DFT results

r²SCAN run on Ca3 N3 V1 (Cmcm) finished: hole mass (along c) = 0.47 m_e
r2SCAN+rVV10 run on Dy1 Pr1 Rb2 Te4 (P2/m) finished: hole mass (along b) = 0.39 m_e, hole mass (along a) = 0.39 m_e, hole mass (normal to the ab plane) = 2.3 m_e
r²SCAN run on N5 Nd2 P1 Th1 (I4/mcm) finished: hole mass (in the ab plane) = 0.69 m_e, hole mass (along c) = 0.95 m_e
r2SCAN+rVV10 run on Al2S3 (Cmc21) finished: hole mass (along b) = 0.65 m_e, hole mass (along a) = 2.5 m_e, hole mass (along c) = 3.9 m_e
r2SCAN+rVV10 run on Br6 H1 K2 Sc1 (P-1) finished: hole mass (at 9° from b) = 1.5 m_e, hole mass (at 5° from a) = 7.2 m_e, hole mass (at 5° from the normal to the ab plane) = 30 m_e
r2SCAN+rVV10 run on C7H16AgB11N4 (P-1) finished: hole mass (at 17° from a) = 14 m_e, hole mass (at 9° from c) = 48 m_e
r2SCAN+U run on kotoite-type Mn3(BO3)2 finished: hole mass (along a) = 4.2 m_e, hole mass (along b) = 7.0 m_e, hole mass (along c) = 24 m_e
r2SCAN+rVV10 run on Np1 Rb2 S4 Tl1 (P2/m) finished: hole mass (at 7° from a) = 0.69 m_e, hole mass (along b) = 1.5 m_e, hole mass (at 7° from the normal to the ab plane) = 4.1 m_e
r2SCAN+rVV10 run on C15H13Cl2N5Zn (C2/c) finished: hole mass (at 9° from the normal to the ab plane) = 3.4 m_e, hole mass (along b) = 6.9 m_e, hole mass (at 9° from a) = 28 m_e
r2SCAN+U+rVV10 run on Cd1 Cl6 Cr1 K1 (P-31c) finished: hole mass (in the ab plane) = 9.6 m_e, hole mass (along c) = 14 m_e
r²SCAN run on F4 Na1 Tl1 (P4/mmm) finished: hole mass (in the ab plane) = 2.3 m_e, hole mass (along c) = 18 m_e
r2SCAN+rVV10 run on Cs2LiVS4 (Fddd) finished: hole mass (along a) = 1.5 m_e, hole mass (along b) = 2.1 m_e, hole mass (along c) = 28 m_e
r2SCAN+rVV10 run on Cl8 Pa1 Rb1 Tl2 (P2/m) finished: hole mass (at 4° from c) = 3.4 m_e, hole mass (along b) = 13 m_e, hole mass (at 4° from the normal to the bc plane) = 26 m_e
r2SCAN+rVV10 run on PuI2F (R3m) finished: hole mass (in the ab plane) = 3.8 m_e, hole mass (along c) = 12 m_e
r2SCAN+rVV10 run on RbNaLaBr5 (C2/c) finished: hole mass (at 3° from [10−1]) = 1.1 m_e, hole mass (along b) = 19 m_e, hole mass (at 11° from [101]) = 20 m_e
r2SCAN+U run on Mg1 Mn3 O7 (R-3) finished: hole mass (in the ab plane) = 5.5 m_e, hole mass (along c) = 7.1 m_e